1. rutile-phase TiO2 doped substitutionally with 1 Ga in place of Ti and interstitially with 1 H per 16 formula units, lowest arrangement found, stress-free, space group P1, the ideal rutile cell's axes a ≤ b: r2SCAN+rVV10 (remark: this method missed its lab check; the rutile cell can't hold a distortion that may lower it; the cell is polar, so this may be a frozen ferroelectric's response; undoped rutile TiO2 comes out much too soft) soft-mode frequency along the a axis 80 cm^-1, frequency of the soft mode polarized along b 72 cm^-1, soft-mode wavenumber along c 69 cm^-1, soft-mode fraction of the ionic dielectric constant along a 0.12, ratio of the soft-mode dielectric strength to the ionic permittivity along b 0.17, soft-mode fraction of the ionic dielectric tensor component ε_ion,cc 0.19
2. Pb-substituted Ruddlesden-Popper Sr2TiO4 (2 Pb on Sr sites per 4 f.u.), lowest arrangement found, stress-free, space group P-1, the ideal Ruddlesden-Popper cell's axes a ≤ b: LDA (remark: the same calculation in r2SCAN+rVV10 missed its lab check) soft-mode frequency along the a axis 97 cm^-1, frequency of the soft mode polarized along b 147 cm^-1, soft-mode wavenumber along c 206 cm^-1, soft-mode fraction of the ionic dielectric constant along a 0.11, ratio of the soft-mode dielectric strength to the ionic permittivity along b 0.22, soft-mode fraction of the ionic dielectric tensor component ε_ion,cc 0.26
3. perovskite-phase SrSnO3, (110) film at 0% biaxial strain, space group P-1, pseudocubic axes a ≤ b: LDA (remark: the same calculation in r2SCAN+rVV10 missed its lab check; functionals give different space groups; r2SCAN+rVV10 missed a lab check of how strain shifts anatase's soft mode) soft-mode frequency along the a axis 123 cm^-1, frequency of the soft mode polarized along b 158 cm^-1, soft-mode wavenumber along c 158 cm^-1, soft-mode fraction of the ionic dielectric constant along a 0.10, ratio of the soft-mode dielectric strength to the ionic permittivity along b 0.10, soft-mode fraction of the ionic dielectric tensor component ε_ion,cc 0.12
4. perovskite SrTiO3 with 2 Ca for Sr in 8 formula units, one quasi-random cell, stress-free, space group Pmm2, pseudocubic axes a ≤ b ≤ c: LDA (remark: the same calculation in r2SCAN+rVV10 missed its lab check; the perovskite cell's tilts and polarity may come from its cation order; the cell is polar, so this may be a frozen ferroelectric's response; omits the quantum motion that keeps real SrTiO3 non-polar) soft-mode frequency along the a axis 69 cm^-1, frequency of the soft mode polarized along b 80 cm^-1, soft-mode wavenumber along c 56 cm^-1, soft-mode fraction of the ionic dielectric constant along a 0.56, ratio of the soft-mode dielectric strength to the ionic permittivity along b 0.46, soft-mode fraction of the ionic dielectric tensor component ε_ion,cc 0.60
5. anatase TiO2:Al,Sb (2 Al and 2 Sb at Ti sites, 8-formula-unit cell), lowest arrangement found, stress-free, space group C2/m, the ideal anatase cell's axes a ≤ b: r2SCAN+rVV10 (remark: this method missed its lab check) soft-mode frequency along the a axis 179 cm^-1, frequency of the soft mode polarized along b 77 cm^-1, soft-mode wavenumber along c 398 cm^-1, soft-mode fraction of the ionic dielectric constant along a 0.18, ratio of the soft-mode dielectric strength to the ionic permittivity along b 0.12, soft-mode fraction of the ionic dielectric tensor component ε_ion,cc 0.18
6. lanthanum-doped TiO2 anatase (2 La in place of titanium and 1 vacant oxygen site in 16 formula units), lowest arrangement found, stress-free, space group Pm, the ideal anatase cell's axes a ≤ b: LDA (remark: the same calculation in r2SCAN+rVV10 missed its lab check; the anatase cell is partly reconstructed; functionals give different space groups; the cell is polar, so this may be a frozen ferroelectric's response) soft-mode frequency along the a axis 37 cm^-1, frequency of the soft mode polarized along b 264 cm^-1, soft-mode wavenumber along c 315 cm^-1, soft-mode fraction of the ionic dielectric constant along a 0.16, ratio of the soft-mode dielectric strength to the ionic permittivity along b 0.33, soft-mode fraction of the ionic dielectric tensor component ε_ion,cc 0.20
7. periodic (101) heterostructure of rutile-structured TiO2 and SiO2, 2 and 1 cation planes in turn, stress-free, space group P21/c, the ideal rutile cell's axes: r2SCAN+rVV10 (remark: this method missed its lab check; undoped rutile TiO2 comes out much too soft) soft-mode frequency along the a axis 186 cm^-1, frequency of the soft mode polarized along b 205 cm^-1, soft-mode wavenumber along c 225 cm^-1, soft-mode fraction of the ionic dielectric constant along a 0.25, ratio of the soft-mode dielectric strength to the ionic permittivity along b 0.66, soft-mode fraction of the ionic dielectric tensor component ε_ion,cc 0.46
8. anatase TiO2:Be,Ta (1 Be and 2 Ta at Ti sites, 8-formula-unit cell), lowest arrangement found, stress-free, space group P1, the ideal anatase cell's axes a ≤ b: r2SCAN+rVV10 (remark: this method missed its lab check; the cell is polar, so this may be a frozen ferroelectric's response) soft-mode frequency along the a axis 218 cm^-1, frequency of the soft mode polarized along b 254 cm^-1, soft-mode wavenumber along c 256 cm^-1, soft-mode fraction of the ionic dielectric constant along a 0.19, ratio of the soft-mode dielectric strength to the ionic permittivity along b 0.35, soft-mode fraction of the ionic dielectric tensor component ε_ion,cc 0.12
9. anatase TiO2:In,Sb (4 In and 4 Sb at Ti sites, 8-formula-unit cell), lowest arrangement found, stress-free, space group I-4m2, the ideal anatase cell's axes a ≤ b: r2SCAN+rVV10 (remark: this method missed its lab check) soft-mode frequency along the a axis 250 cm^-1, frequency of the soft mode polarized along b 250 cm^-1, soft-mode wavenumber along c 232 cm^-1, soft-mode fraction of the ionic dielectric constant along a 0.60, ratio of the soft-mode dielectric strength to the ionic permittivity along b 0.60, soft-mode fraction of the ionic dielectric tensor component ε_ion,cc 0.46
10. perovskite SrTiO3, (111) film clamped to the lattice of SrNbO3, space group Cc, pseudocubic axes a ≤ b ≤ c: r2SCAN+rVV10 (remark: this method missed its lab check; the cell is polar, so this may be a frozen ferroelectric's response; r2SCAN+rVV10 missed a lab check of how strain shifts anatase's soft mode; omits the quantum motion that keeps real SrTiO3 non-polar) soft-mode frequency along the a axis 51 cm^-1, frequency of the soft mode polarized along b 57 cm^-1, soft-mode wavenumber along c 57 cm^-1, soft-mode fraction of the ionic dielectric constant along a 0.12, ratio of the soft-mode dielectric strength to the ionic permittivity along b 0.27, soft-mode fraction of the ionic dielectric tensor component ε_ion,cc 0.29
11. perovskite-phase SrTiO3 with Ti and O vacancies (1 and 2, respectively, per 4 formula units), lowest arrangement found, stress-free, space group P1, pseudocubic axes a ≤ b ≤ c: r2SCAN+rVV10 (remark: this method missed its lab check; functionals disagree on whether it's polar; the cell is polar, so this may be a frozen ferroelectric's response; omits the quantum motion that keeps real SrTiO3 non-polar) soft-mode frequency along the a axis 159 cm^-1, frequency of the soft mode polarized along b 174 cm^-1, soft-mode wavenumber along c 69 cm^-1, soft-mode fraction of the ionic dielectric constant along a 0.11, ratio of the soft-mode dielectric strength to the ionic permittivity along b 0.16, soft-mode fraction of the ionic dielectric tensor component ε_ion,cc 0.16
12. perovskite (SrHfO3)_8 cell with Hf occupying 1 of the Sr positions and 1 more left vacant, lowest arrangement found, stress-free, space group Pmm2, pseudocubic axes a ≤ b ≤ c: PBEsol (remark: the same calculation in r2SCAN+rVV10 missed its lab check) soft-mode frequency along the a axis 46 cm^-1, frequency of the soft mode polarized along b 73 cm^-1, soft-mode wavenumber along c 163 cm^-1, soft-mode fraction of the ionic dielectric constant along a 0.40, ratio of the soft-mode dielectric strength to the ionic permittivity along b 0.15, soft-mode fraction of the ionic dielectric tensor component ε_ion,cc 0.10
13. oxygen-deficient Al-doped rutile TiO2 (4 Ti-site Al and 2 O vacancies in 12 f.u.), one quasi-random cell, stress-free, space group Pm, the ideal rutile cell's axes a ≤ b: r2SCAN+rVV10 (remark: this method missed its lab check; undoped rutile TiO2 comes out much too soft) soft-mode frequency along the a axis 64 cm^-1, frequency of the soft mode polarized along b 64 cm^-1, soft-mode wavenumber along c 192 cm^-1, soft-mode fraction of the ionic dielectric constant along a 0.18, ratio of the soft-mode dielectric strength to the ionic permittivity along b 0.18, soft-mode fraction of the ionic dielectric tensor component ε_ion,cc 0.13
14. perovskite SrTiO3, (111) film at -1% biaxial strain, space group C2/c, pseudocubic axes a ≤ b ≤ c: r2SCAN+rVV10 (remark: this method missed its lab check; functionals disagree on whether it's polar; the soft mode is very sensitive to the pseudopotentials; its symmetry isn't settled; r2SCAN+rVV10 missed a lab check of how strain shifts anatase's soft mode; omits the quantum motion that keeps real SrTiO3 non-polar) soft-mode frequency along the a axis 45 cm^-1, frequency of the soft mode polarized along b 45 cm^-1, soft-mode wavenumber along c 45 cm^-1, soft-mode fraction of the ionic dielectric constant along a 0.73, ratio of the soft-mode dielectric strength to the ionic permittivity along b 0.73, soft-mode fraction of the ionic dielectric tensor component ε_ion,cc 0.12
15. aluminum-doped TiO2 anatase (2 Al in place of titanium and 1 vacant oxygen site in 8 formula units), lowest arrangement found, (001) film at -2% biaxial strain, space group P1, the ideal anatase cell's axes a ≤ b: r2SCAN+rVV10 (remark: this method missed its lab check; the anatase cell is partly reconstructed; functionals give different forms of the anatase cell; r2SCAN+rVV10 missed a lab check of how strain shifts anatase's soft mode) soft-mode frequency along the a axis 289 cm^-1, frequency of the soft mode polarized along b 76 cm^-1, soft-mode wavenumber along c 359 cm^-1, soft-mode fraction of the ionic dielectric constant along a 0.10, ratio of the soft-mode dielectric strength to the ionic permittivity along b 0.09, soft-mode fraction of the ionic dielectric tensor component ε_ion,cc 0.15
16. SrHfO3 (perovskite, 8 f.u. cell, 1 Ga in place of Hf, 1 F in place of O), lowest arrangement found, stress-free, space group P1, pseudocubic axes a ≤ b ≤ c: r2SCAN+rVV10 (remark: this method missed its lab check) soft-mode frequency along the a axis 248 cm^-1, frequency of the soft mode polarized along b 255 cm^-1, soft-mode wavenumber along c 191 cm^-1, soft-mode fraction of the ionic dielectric constant along a 0.09, ratio of the soft-mode dielectric strength to the ionic permittivity along b 0.10, soft-mode fraction of the ionic dielectric tensor component ε_ion,cc 0.14